Simulation summary

compound  space group  case  method  remark  result
TaTiW2  Fm-3m, cubic  -  DFT-PBEsol  -  density of states within about 0.2 eV of the Fermi level 1.133 states/eV per atom; mean Fermi velocity 5.518 10⁵ m/s; shear modulus (Hill average) 71.78 GPa; Young's modulus (Hill average) 195.4 GPa; elastic constant C11 329.0 GPa; elastic constant C12 187.1 GPa
Zn3CdBi  P21/m, monoclinic  -  DFT-PBEsol  -  density of states within about 0.2 eV of the Fermi level 0.343 states/eV per atom
InSb  C2/m, monoclinic  -  OFR2  -  density of states within about 0.2 eV of the Fermi level 0.526 states/eV per atom; mean Fermi velocity 11.32 10⁵ m/s
RhPt8  I4/mmm, tetragonal  -  vdW-DF-cx  -  density of states within about 0.2 eV of the Fermi level 1.902 states/eV per atom
Sb2AsTe  R-3m  -  optB86b-vdW  doubtful  density of states within about 0.2 eV of the Fermi level 0.670 states/eV per atom; mean Fermi velocity 9.789 10⁵ m/s
WIrNi4  F-43m, cubic  -0.5% (001) biaxial strain  LAK  -  density of states within about 0.2 eV of the Fermi level 1.020 states/eV per atom
Fe6Ga2N  P4/mmm  -  DFT-r2SCAN  -  density of states within about 0.2 eV of the Fermi level 0.516 states/eV per atom; spin polarisation near the Fermi level -47.08 %; largest spin moment on one atom 2.702 μB
CdI2-type ZrTe2  -  -  HSEsol  -  density of states within about 0.2 eV of the Fermi level 0.150 states/eV per atom
ordered ZnSe0.5Te0.5  Pmmn, orthorhombic  -  BLYP  -  density of states within about 0.2 eV of the Fermi level 0.301 states/eV per atom
Ga5PAs4  R-3m  -  r2SCAN+D3(BJ)  doubtful  density of states within about 0.2 eV of the Fermi level 0.511 states/eV per atom
YCo  Cmcm, orthorhombic  -  DFT-HSE06  -  density of states within about 0.2 eV of the Fermi level 0.474 states/eV per atom; mean Fermi velocity 4.179 10⁵ m/s
Ni4SnSb  P4mm, tetragonal  [001], [110] shear strain component = +3%  r2SCAN+rVV10  -  density of states within about 0.2 eV of the Fermi level 0.651 states/eV per atom; energy relative to the unstrained cell 1.804 meV/atom; shear stress 1.334 GPa
MnNbCo4  F-43m, cubic  -  revTPSS  -  density of states within about 0.2 eV of the Fermi level 0.994 states/eV per atom; spin polarisation near the Fermi level -52.86 %; largest spin moment on one atom 3.359 μB
BaPbNCl  Pmm2  at 6 GPa  DFT-r2SCAN  -  density of states within about 0.2 eV of the Fermi level 0.209 states/eV per atom; mean Fermi velocity 4.477 10⁵ m/s
LaAg2Ga2  I4/mmm  -  DFT-PBEsol  -  density of states within about 0.2 eV of the Fermi level 0.558 states/eV per atom
Ti2V2CN3  Cmmm, orthorhombic  uniaxial strain ε = +3.6% along [001]  AM05  -  density of states within about 0.2 eV of the Fermi level 0.493 states/eV per atom
Ta4VTi5  P4/mmm, tetragonal  -  DFT-HSE06  -  density of states within about 0.2 eV of the Fermi level 1.532 states/eV per atom
NbRu2Al  P4/mmm, tetragonal  -1% (100) biaxial strain  AM05  -  density of states within about 0.2 eV of the Fermi level 0.303 states/eV per atom; mean Fermi velocity 4.576 10⁵ m/s; energy relative to the unstrained cell 4.436 meV/atom; mean in-plane stress, positive in tension -4.659 GPa
TaHf2C2  R-3m, rhombohedral  lattice parameters set to TaV2C2 values  optPBE-vdW  -  density of states within about 0.2 eV of the Fermi level 0.411 states/eV per atom
WCo4Ti5  P4/mmm, tetragonal  -  WC  -  density of states within about 0.2 eV of the Fermi level 1.048 states/eV per atom
TaVW6  Cmmm  -  TM  doubtful  density of states within about 0.2 eV of the Fermi level 0.324 states/eV per atom
ScAuGa  P-6m2, hexagonal  -  DFT-PBEsol  -  density of states within about 0.2 eV of the Fermi level 0.666 states/eV per atom; mean Fermi velocity 4.484 10⁵ m/s
TaNi6Cd  P4/mmm  -  DFT-r2SCAN  -  density of states within about 0.2 eV of the Fermi level 0.836 states/eV per atom
MgNbPt2  P4/mmm, tetragonal  -  DFT-PBEsol  -  density of states within about 0.2 eV of the Fermi level 0.378 states/eV per atom
ZnPbTi4N2  P-6m2  +0.8% biaxial strain in the (0001) plane  DFT-HSE06  -  density of states within about 0.2 eV of the Fermi level 0.462 states/eV per atom; energy relative to the unstrained cell 1.775 meV/atom; mean in-plane stress, positive in tension 2.057 GPa
BaBiSeS  R3m, rhombohedral  -  DFT (LDA)  -  density of states within about 0.2 eV of the Fermi level 0.480 states/eV per atom; mean Fermi velocity 4.238 10⁵ m/s
ordered ZnGa0.5Al0.5  C2/m, monoclinic  +2.4% (001) biaxial strain  DFT (LDA)  doubtful: the k-mesh, or the interpolation on it, may be too coarse  density of states within about 0.2 eV of the Fermi level 0.318 states/eV per atom; mean Fermi velocity 13.09 10⁵ m/s
RhCu  I41/amd, tetragonal  -  DFT (LDA)  -  density of states within about 0.2 eV of the Fermi level 1.379 states/eV per atom; mean Fermi velocity 2.101 10⁵ m/s
YCo2Si2  I4/mmm, tetragonal  pressurized to 20 GPa  vdW-DF-C09  -  density of states within about 0.2 eV of the Fermi level 0.504 states/eV per atom
AlNbC2  P4/mmm, tetragonal  -  LDA+SOC  -  density of states within about 0.2 eV of the Fermi level 0.246 states/eV per atom; mean Fermi velocity 4.673 10⁵ m/s
Ti2SiN  R-3m, rhombohedral  -  r2SCAN-L  -  density of states within about 0.2 eV of the Fermi level 0.694 states/eV per atom; mean Fermi velocity 3.921 10⁵ m/s
YCoC  P42/mmc, tetragonal  -  DFT-HSE06  -  density of states within about 0.2 eV of the Fermi level 0.177 states/eV per atom; spin polarisation near the Fermi level 11.31 %; largest spin moment on one atom 2.007 μB